First-principles data

crystal	symmetry	system	theory	BE relative to the VBM [eV]	ΔBE [eV]	initial-state contribution to the core-level shift [eV]	core-level shift due to final-state effects [eV]
vysotskite (PdS)	-	Pd 3d core level, reference: palladium, in space group 225	r2SCAN	336.11	1.03	0.11	0.92
Pb7SnTe8	Fm-3m	Pb 4f core level, reference: lead, in space group 225	r2SCAN	137.47	0.57	0.04	0.52